Calculated properties

## rhombohedral germanium selenide
rSCAN results
remark: doubtful: it relaxed to a cell whose proportions differ from the given one's by over 8%
softest optical mode frequency at q = 0 (negative if unstable): 123.1 1/cm

## Ga2Al2PAs3 (P-4m2)
DFT-PBEsol results
softest optical mode frequency at q = 0 (negative if unstable): 69.50 1/cm

## rhombohedral ScGaO₃ (No. 155)
DFT-PBE results
softest optical mode frequency at q = 0 (negative if unstable): 157.9 1/cm

## tetragonal AgNiCu₂ (No. 99)
EAM (force field) results
softest optical mode frequency at q = 0 (negative if unstable): 91.18 1/cm

## tetragonal Cs₂LiBiBr₆ (No. 123)
PET-OMat-S (machine-learned potential) results
softest optical mode frequency at q = 0 (negative if unstable): -83.94 1/cm

## InGaPSb (P3m1), +2.4% biaxial strain in the (0001) plane
PET-OMat-S (machine-learned potential) results
softest optical mode frequency at q = 0 (negative if unstable): 45.62 1/cm

## rhombohedral GeIn₂STe₃ (No. 160)
DFT (LDA) results
softest optical mode frequency at q = 0 (negative if unstable): 34.55 1/cm

## beta-cristobalite silica (No. 227), +1% biaxial strain in the (111) plane, other dimensions held
Tersoff (force field) results
softest optical mode frequency at q = 0 (negative if unstable): -247.2 1/cm

## trigonal InBN₂ (No. 156)
DFT-PBEsol results
softest optical mode frequency at q = 0 (negative if unstable): 175.8 1/cm

## rhombohedral lanthanum gallate (No. 167)
MACE-MPA-0 (machine-learned potential) results
softest optical mode frequency at q = 0 (negative if unstable): 24.38 1/cm

## Hg2SeTe (R3m), on the lattice of Cd2SeTe
DFT-PBE results
softest optical mode frequency at q = 0 (negative if unstable): 18.04 1/cm

## cubic CsO₄Cl
PW91 results
softest optical mode frequency at q = 0 (negative if unstable): 65.96 1/cm

## trigonal MgSiNSb (No. 156), +2% uniaxial strain along [0001]
SevenNet-0+D3(BJ) (machine-learned potential) results
remark: doubtful: it relaxed to a cell whose proportions differ from the given one's by over 8%
softest optical mode frequency at q = 0 (negative if unstable): 93.83 1/cm

## orthorhombic dicalcium silicide, +3.6% shear strain between [100] and [010]
DFT (r2SCAN) results
softest optical mode frequency at q = 0 (negative if unstable): 92.45 1/cm

## tetragonal LaSi₂TaO₈ (No. 119)
SevenNet-0 (machine-learned potential) results
softest optical mode frequency at q = 0 (negative if unstable): 105.6 1/cm

## spinel cadmium aluminate (No. 227), -1.6% uniaxial strain along [001]
DFT-PBEsol results
softest optical mode frequency at q = 0 (negative if unstable): 133.7 1/cm
average high-frequency dielectric constant: 3.745
directionally averaged long-wavelength refractive index: 1.935
Δn (ne − no): -0.009

## Si8C7Ge (Pm)
PET-OMAD-S (machine-learned potential) results
softest optical mode frequency at q = 0 (negative if unstable): 114.8 1/cm

## tetragonal Li₄AsH (No. 88)
r2SCAN+D4 results
softest optical mode frequency at q = 0 (negative if unstable): 90.26 1/cm
average high-frequency dielectric constant: 6.082
directionally averaged long-wavelength refractive index: 2.466

## rhombohedral GaYN₂ (No. 160)
PET-OMat-S (machine-learned potential) results
softest optical mode frequency at q = 0 (negative if unstable): 104.6 1/cm

## GeSn4C (Imm2)
PET-MAD-S 1.6 (machine-learned potential) results
softest optical mode frequency at q = 0 (negative if unstable): 39.69 1/cm

## NbWS₄, 2D form, +0.8% biaxial strain in its plane
DFT-PBEsol results
softest optical mode frequency at q = 0 (negative if unstable): 132.2 1/cm

## L12 triiron aluminide
SevenNet-l3i5 (machine-learned potential) results
softest optical mode frequency at q = 0 (negative if unstable): 189.1 1/cm

## L10 NiFe, at 9 GPa
DFT-PBEsol results
softest optical mode frequency at q = 0 (negative if unstable): 225.9 1/cm

## tetragonal HfSiGe₂ (No. 115)
DFT-PBEsol results
softest optical mode frequency at q = 0 (negative if unstable): -38.54 1/cm

## cubic RuNiAl₂ (No. 225)
DFT-PBE results
softest optical mode frequency at q = 0 (negative if unstable): 201.0 1/cm

## tetragonal Li₂ScInO₄ (No. 119)
SevenNet-l3i5 (machine-learned potential) results
softest optical mode frequency at q = 0 (negative if unstable): 106.4 1/cm

## zinc blende boron nitride, +2.4% uniaxial strain along [110], other dimensions held
DFT-PBE results
softest optical mode frequency at q = 0 (negative if unstable): 957.2 1/cm
average high-frequency dielectric constant: 4.646
experiment: unstrained BN (cubic, F-43m): electronic permittivity = 4.5 (300 K)

## rhombohedral Mg₅S₄Se (No. 160)
MACE-MPA-0 (machine-learned potential) results
softest optical mode frequency at q = 0 (negative if unstable): 41.51 1/cm

## monoclinic In₈As₅Sb₃ (No. 6)
PET-MAD-S 1.6 (machine-learned potential) results
softest optical mode frequency at q = 0 (negative if unstable): 35.49 1/cm

## Li2BaTa2O7 (I4/mmm)
DFT-PBEsol results
softest optical mode frequency at q = 0 (negative if unstable): 72.74 1/cm
average high-frequency dielectric constant: 4.847
directionally averaged long-wavelength refractive index: 2.202
Δn (ne − no): -0.126

## cubic lithium molybdate (Li₂MoO₄) (No. 227)
DFT-PBE results
softest optical mode frequency at q = 0 (negative if unstable): 120.8 1/cm

## MgTe3 (P-421m), -3% biaxial strain in the (001) plane
PET-MAD-S 1.6 (machine-learned potential) results
softest optical mode frequency at q = 0 (negative if unstable): 24.05 1/cm